First-principles data

Q: What does r2SCAN+rVV10 give for MgAl2SiP4 in I-4 (temperature: 300)?
A: The phonon thermal conductivity κph in the direction where it is highest, from the Boltzmann equation with r2SCAN at 300 K is 45.13 W/m-K, the isotopically pure average lattice thermal conductivity at 300 K (r2SCAN, BTE) is 43.86 W/m-K, the fractional four-phonon contribution to the inverse lifetime of heat-carrying phonons at 300 K from Boltzmann transport theory at the r2SCAN level is 7.4 %, the Λ50 at 300 K (phonon BTE, r2SCAN) is 234.0 nm, the r2SCAN phonon thermal conductivity in the a direction at 300 K from Boltzmann transport theory is 45.13 W/m-K and the r2SCAN lattice thermal conductivity κL in the b direction at 300 K from the phonon Boltzmann equation is 45.13 W/m-K.

Task: estimate the r2SCAN result for manganese carbodiimide in R-3m, #166 (temperature: 300) (remark: without scattering by spins).
Answer: phonon thermal conductivity κph in the direction where it is highest, from the Boltzmann equation with r2SCAN at 300 K 11.40 W/m-K, isotopically pure average lattice thermal conductivity at 300 K (r2SCAN, BTE) 9.36 W/m-K, r2SCAN phonon thermal conductivity in the a direction at 300 K from Boltzmann transport theory 8.34 W/m-K, r2SCAN lattice thermal conductivity κL in the b direction at 300 K from the phonon Boltzmann equation 8.34 W/m-K and κph ∥ c (300 K, BTE, r2SCAN) 11.40 W/m-K

Q: What does r2SCAN give for BaSr2Nb4O8Te in P2_1/m, #11 (temperature: 300)?
A: The phonon thermal conductivity κph in the direction where it is highest, from the Boltzmann equation with r2SCAN at 300 K is 11.32 W/m-K, the isotopically pure average lattice thermal conductivity at 300 K (r2SCAN, BTE) is 8.03 W/m-K, the fractional four-phonon contribution to the inverse lifetime of heat-carrying phonons at 300 K from Boltzmann transport theory at the r2SCAN level is 4.9 %, the Λ50 at 300 K (phonon BTE, r2SCAN) is 20.2 nm, the r2SCAN phonon thermal conductivity in the a direction at 300 K from Boltzmann transport theory is 11.32 W/m-K and the r2SCAN lattice thermal conductivity κL in the b direction at 300 K from the phonon Boltzmann equation is 11.23 W/m-K.

Task: estimate the r2SCAN result for ZnAl2GeN4 in Pmn2_1, #31 (temperature: 300, grain: 20).
Answer: phonon thermal conductivity κph in the direction where it is highest, from the Boltzmann equation with r2SCAN at 300 K 75.04 W/m-K, isotopically pure average lattice thermal conductivity at 300 K (r2SCAN, BTE) 75.36 W/m-K, fractional four-phonon contribution to the inverse lifetime of heat-carrying phonons at 300 K from Boltzmann transport theory at the r2SCAN level 2.8 %, Λ50 at 300 K (phonon BTE, r2SCAN) 587.1 nm, r2SCAN phonon thermal conductivity in the a direction at 300 K from Boltzmann transport theory 74.57 W/m-K and r2SCAN lattice thermal conductivity κL in the b direction at 300 K from the phonon Boltzmann equation 62.03 W/m-K

Q: What does r2SCAN give for TaNiGa in F-43m, #216 (temperature: 300)?
A: The phonon thermal conductivity κph in the direction where it is highest, from the Boltzmann equation with r2SCAN at 300 K is 27.50 W/m-K, the isotopically pure average lattice thermal conductivity at 300 K (r2SCAN, BTE) is 27.97 W/m-K, the fractional four-phonon contribution to the inverse lifetime of heat-carrying phonons at 300 K from Boltzmann transport theory at the r2SCAN level is 3.9 %, the Λ50 at 300 K (phonon BTE, r2SCAN) is 161.6 nm, the r2SCAN phonon thermal conductivity in the a direction at 300 K from Boltzmann transport theory is 27.50 W/m-K and the r2SCAN lattice thermal conductivity κL in the b direction at 300 K from the phonon Boltzmann equation is 27.50 W/m-K.

Task: estimate the r2SCAN+rVV10 result for Au2SbAsTe2 in P21/c (temperature: 300).
Answer: phonon thermal conductivity κph in the direction where it is highest, from the Boltzmann equation with r2SCAN at 300 K 3.35 W/m-K, isotopically pure average lattice thermal conductivity at 300 K (r2SCAN, BTE) 2.43 W/m-K, fractional four-phonon contribution to the inverse lifetime of heat-carrying phonons at 300 K from Boltzmann transport theory at the r2SCAN level 9.1 %, Λ50 at 300 K (phonon BTE, r2SCAN) 46.3 nm, r2SCAN phonon thermal conductivity in the a direction at 300 K from Boltzmann transport theory 2.62 W/m-K and r2SCAN lattice thermal conductivity κL in the b direction at 300 K from the phonon Boltzmann equation 1.42 W/m-K

Task: estimate the r2SCAN+rVV10 result for PbBiTeI3 in P-4m2 (temperature: 300).
Answer: phonon thermal conductivity κph in the direction where it is highest, from the Boltzmann equation with r2SCAN at 300 K 0.50 W/m-K, isotopically pure average lattice thermal conductivity at 300 K (r2SCAN, BTE) 0.49 W/m-K, fractional four-phonon contribution to the inverse lifetime of heat-carrying phonons at 300 K from Boltzmann transport theory at the r2SCAN level 11.0 %, Λ50 at 300 K (phonon BTE, r2SCAN) 34.5 nm, r2SCAN phonon thermal conductivity in the a direction at 300 K from Boltzmann transport theory 0.50 W/m-K and r2SCAN lattice thermal conductivity κL in the b direction at 300 K from the phonon Boltzmann equation 0.50 W/m-K

Task: estimate the r2SCAN+rVV10 result for Ag2SiTe3 in Cmc2_1, #36 (temperature: 300).
Answer: phonon thermal conductivity κph in the direction where it is highest, from the Boltzmann equation with r2SCAN at 300 K 0.59 W/m-K, isotopically pure average lattice thermal conductivity at 300 K (r2SCAN, BTE) 0.58 W/m-K, fractional four-phonon contribution to the inverse lifetime of heat-carrying phonons at 300 K from Boltzmann transport theory at the r2SCAN level 26.9 %, Λ50 at 300 K (phonon BTE, r2SCAN) 29.8 nm, r2SCAN phonon thermal conductivity in the a direction at 300 K from Boltzmann transport theory 0.55 W/m-K and r2SCAN lattice thermal conductivity κL in the b direction at 300 K from the phonon Boltzmann equation 0.58 W/m-K

Task: estimate the r2SCAN+rVV10 result for wurtzite magnesium sulfide (temperature: 300, grain: 20).
Answer: phonon thermal conductivity κph in the direction where it is highest, from the Boltzmann equation with r2SCAN at 300 K 40.06 W/m-K, isotopically pure average lattice thermal conductivity at 300 K (r2SCAN, BTE) 40.71 W/m-K, fractional four-phonon contribution to the inverse lifetime of heat-carrying phonons at 300 K from Boltzmann transport theory at the r2SCAN level 14.4 %, Λ50 at 300 K (phonon BTE, r2SCAN) 65.5 nm, r2SCAN phonon thermal conductivity in the a direction at 300 K from Boltzmann transport theory 37.75 W/m-K and r2SCAN lattice thermal conductivity κL in the b direction at 300 K from the phonon Boltzmann equation 37.75 W/m-K

Q: What does r2SCAN give for RbLi6SbO6 in R-3m, #166?
A: The phonon thermal conductivity κph in the direction where it is highest, from the Boltzmann equation with r2SCAN at 300 K is 9.70 W/m-K.

Task: estimate the r2SCAN+rVV10 result for YZr2Ni3InBi2 in Imm2, #44 (temperature: 300).
Answer: phonon thermal conductivity κph in the direction where it is highest, from the Boltzmann equation with r2SCAN at 300 K 7.55 W/m-K, isotopically pure average lattice thermal conductivity at 300 K (r2SCAN, BTE) 6.92 W/m-K, fractional four-phonon contribution to the inverse lifetime of heat-carrying phonons at 300 K from Boltzmann transport theory at the r2SCAN level 3.0 %, Λ50 at 300 K (phonon BTE, r2SCAN) 58.4 nm, r2SCAN phonon thermal conductivity in the a direction at 300 K from Boltzmann transport theory 6.98 W/m-K and r2SCAN lattice thermal conductivity κL in the b direction at 300 K from the phonon Boltzmann equation 6.01 W/m-K

Task: estimate the r2SCAN result for BeGeN2 in P-4m2, #115 (temperature: 300).
Answer: phonon thermal conductivity κph in the direction where it is highest, from the Boltzmann equation with r2SCAN at 300 K 140.58 W/m-K, isotopically pure average lattice thermal conductivity at 300 K (r2SCAN, BTE) 160.61 W/m-K, fractional four-phonon contribution to the inverse lifetime of heat-carrying phonons at 300 K from Boltzmann transport theory at the r2SCAN level 1.6 %, Λ50 at 300 K (phonon BTE, r2SCAN) 140.7 nm, r2SCAN phonon thermal conductivity in the a direction at 300 K from Boltzmann transport theory 140.58 W/m-K and r2SCAN lattice thermal conductivity κL in the b direction at 300 K from the phonon Boltzmann equation 140.58 W/m-K

Q: What does r2SCAN give for calcite-type AlBO3 in R-3c (temperature: 300)?
A: The phonon thermal conductivity κph in the direction where it is highest, from the Boltzmann equation with r2SCAN at 300 K is 45.23 W/m-K, the isotopically pure average lattice thermal conductivity at 300 K (r2SCAN, BTE) is 44.99 W/m-K, the fractional four-phonon contribution to the inverse lifetime of heat-carrying phonons at 300 K from Boltzmann transport theory at the r2SCAN level is 3.3 %, the Λ50 at 300 K (phonon BTE, r2SCAN) is 36.5 nm, the r2SCAN phonon thermal conductivity in the a direction at 300 K from Boltzmann transport theory is 45.23 W/m-K and the r2SCAN lattice thermal conductivity κL in the b direction at 300 K from the phonon Boltzmann equation is 45.23 W/m-K.

Task: estimate the r2SCAN result for ScGa3HO5 in C2/m, #12.
Answer: phonon thermal conductivity κph in the direction where it is highest, from the Boltzmann equation with r2SCAN at 300 K 10.93 W/m-K

Q: What does r2SCAN+rVV10 give for TlNbSe3 in P2_1/c, #14 (temperature: 300)?
A: The phonon thermal conductivity κph in the direction where it is highest, from the Boltzmann equation with r2SCAN at 300 K is 1.48 W/m-K, the isotopically pure average lattice thermal conductivity at 300 K (r2SCAN, BTE) is 0.76 W/m-K, the fractional four-phonon contribution to the inverse lifetime of heat-carrying phonons at 300 K from Boltzmann transport theory at the r2SCAN level is 15.0 %, the Λ50 at 300 K (phonon BTE, r2SCAN) is 2.9 nm, the r2SCAN phonon thermal conductivity in the a direction at 300 K from Boltzmann transport theory is 1.48 W/m-K and the r2SCAN lattice thermal conductivity κL in the b direction at 300 K from the phonon Boltzmann equation is 0.36 W/m-K.

Q: What does r2SCAN give for TlCuZn2As2S6 in I-42m (temperature: 300)?
A: The phonon thermal conductivity κph in the direction where it is highest, from the Boltzmann equation with r2SCAN at 300 K is 0.58 W/m-K, the isotopically pure average lattice thermal conductivity at 300 K (r2SCAN, BTE) is 0.52 W/m-K, the fractional four-phonon contribution to the inverse lifetime of heat-carrying phonons at 300 K from Boltzmann transport theory at the r2SCAN level is 20.2 %, the Λ50 at 300 K (phonon BTE, r2SCAN) is 2.9 nm, the r2SCAN phonon thermal conductivity in the a direction at 300 K from Boltzmann transport theory is 0.48 W/m-K and the r2SCAN lattice thermal conductivity κL in the b direction at 300 K from the phonon Boltzmann equation is 0.48 W/m-K.

Q: What does r2SCAN give for Pt2In2O7 in Fd-3m, #227 (temperature: 300)?
A: The phonon thermal conductivity κph in the direction where it is highest, from the Boltzmann equation with r2SCAN at 300 K is 15.23 W/m-K, the isotopically pure average lattice thermal conductivity at 300 K (r2SCAN, BTE) is 15.27 W/m-K, the fractional four-phonon contribution to the inverse lifetime of heat-carrying phonons at 300 K from Boltzmann transport theory at the r2SCAN level is 7.0 %, the Λ50 at 300 K (phonon BTE, r2SCAN) is 126.7 nm, the r2SCAN phonon thermal conductivity in the a direction at 300 K from Boltzmann transport theory is 15.23 W/m-K and the r2SCAN lattice thermal conductivity κL in the b direction at 300 K from the phonon Boltzmann equation is 15.23 W/m-K.

Q: What does r2SCAN give for delafossite CuAlO2 in R-3m (temperature: 300)?
A: The phonon thermal conductivity κph in the direction where it is highest, from the Boltzmann equation with r2SCAN at 300 K is 74.79 W/m-K, the isotopically pure average lattice thermal conductivity at 300 K (r2SCAN, BTE) is 63.25 W/m-K, the fractional four-phonon contribution to the inverse lifetime of heat-carrying phonons at 300 K from Boltzmann transport theory at the r2SCAN level is 8.9 %, the Λ50 at 300 K (phonon BTE, r2SCAN) is 83.8 nm and the κph ∥ c (300 K, BTE, r2SCAN) is 74.79 W/m-K.
In the lab, it shows a thermal conductivity of 3.5 W/(m K) (delafossite, 298 K, bulk material).

Q: What does r2SCAN give for beta-HfB2O5 (temperature: 300)?
A: The phonon thermal conductivity κph in the direction where it is highest, from the Boltzmann equation with r2SCAN at 300 K is 15.85 W/m-K, the isotopically pure average lattice thermal conductivity at 300 K (r2SCAN, BTE) is 13.31 W/m-K, the fractional four-phonon contribution to the inverse lifetime of heat-carrying phonons at 300 K from Boltzmann transport theory at the r2SCAN level is 2.0 %, the Λ50 at 300 K (phonon BTE, r2SCAN) is 132.4 nm, the r2SCAN phonon thermal conductivity in the a direction at 300 K from Boltzmann transport theory is 14.06 W/m-K and the r2SCAN lattice thermal conductivity κL in the b direction at 300 K from the phonon Boltzmann equation is 11.86 W/m-K.

Task: estimate the r2SCAN result for IrPTe in Pca21 (temperature: 300).
Answer: phonon thermal conductivity κph in the direction where it is highest, from the Boltzmann equation with r2SCAN at 300 K 33.90 W/m-K, isotopically pure average lattice thermal conductivity at 300 K (r2SCAN, BTE) 34.45 W/m-K, fractional four-phonon contribution to the inverse lifetime of heat-carrying phonons at 300 K from Boltzmann transport theory at the r2SCAN level 5.3 %, Λ50 at 300 K (phonon BTE, r2SCAN) 134.1 nm, r2SCAN phonon thermal conductivity in the a direction at 300 K from Boltzmann transport theory 32.17 W/m-K and r2SCAN lattice thermal conductivity κL in the b direction at 300 K from the phonon Boltzmann equation 27.91 W/m-K

Task: estimate the r2SCAN+rVV10 result for K2NaAgAl4S8 in P2_12_12_1, #19 (temperature: 300).
Answer: phonon thermal conductivity κph in the direction where it is highest, from the Boltzmann equation with r2SCAN at 300 K 0.81 W/m-K, isotopically pure average lattice thermal conductivity at 300 K (r2SCAN, BTE) 0.71 W/m-K, fractional four-phonon contribution to the inverse lifetime of heat-carrying phonons at 300 K from Boltzmann transport theory at the r2SCAN level 19.4 %, Λ50 at 300 K (phonon BTE, r2SCAN) 3.6 nm, r2SCAN phonon thermal conductivity in the a direction at 300 K from Boltzmann transport theory 0.76 W/m-K and r2SCAN lattice thermal conductivity κL in the b direction at 300 K from the phonon Boltzmann equation 0.54 W/m-K

Q: What does r2SCAN give for dysprosium oxide in R-3c, #167 (temperature: 300)?
A: The phonon thermal conductivity κph in the direction where it is highest, from the Boltzmann equation with r2SCAN at 300 K is 13.22 W/m-K, the isotopically pure average lattice thermal conductivity at 300 K (r2SCAN, BTE) is 12.75 W/m-K, the fractional four-phonon contribution to the inverse lifetime of heat-carrying phonons at 300 K from Boltzmann transport theory at the r2SCAN level is 4.0 %, the Λ50 at 300 K (phonon BTE, r2SCAN) is 118.5 nm, the r2SCAN phonon thermal conductivity in the a direction at 300 K from Boltzmann transport theory is 13.22 W/m-K and the r2SCAN lattice thermal conductivity κL in the b direction at 300 K from the phonon Boltzmann equation is 13.22 W/m-K.

Q: What does r2SCAN give for CuAl4As3TeSe in Imm2 (temperature: 300)?
A: The phonon thermal conductivity κph in the direction where it is highest, from the Boltzmann equation with r2SCAN at 300 K is 14.73 W/m-K, the isotopically pure average lattice thermal conductivity at 300 K (r2SCAN, BTE) is 11.88 W/m-K, the fractional four-phonon contribution to the inverse lifetime of heat-carrying phonons at 300 K from Boltzmann transport theory at the r2SCAN level is 15.5 %, the Λ50 at 300 K (phonon BTE, r2SCAN) is 72.1 nm, the r2SCAN phonon thermal conductivity in the a direction at 300 K from Boltzmann transport theory is 14.42 W/m-K and the r2SCAN lattice thermal conductivity κL in the b direction at 300 K from the phonon Boltzmann equation is 14.73 W/m-K.

Task: estimate the r2SCAN result for Be2Al2CSe3 in P-4m2, #115 (temperature: 300).
Answer: phonon thermal conductivity κph in the direction where it is highest, from the Boltzmann equation with r2SCAN at 300 K 57.36 W/m-K, isotopically pure average lattice thermal conductivity at 300 K (r2SCAN, BTE) 62.70 W/m-K, fractional four-phonon contribution to the inverse lifetime of heat-carrying phonons at 300 K from Boltzmann transport theory at the r2SCAN level 4.0 %, Λ50 at 300 K (phonon BTE, r2SCAN) 132.1 nm, r2SCAN phonon thermal conductivity in the a direction at 300 K from Boltzmann transport theory 57.36 W/m-K and r2SCAN lattice thermal conductivity κL in the b direction at 300 K from the phonon Boltzmann equation 57.36 W/m-K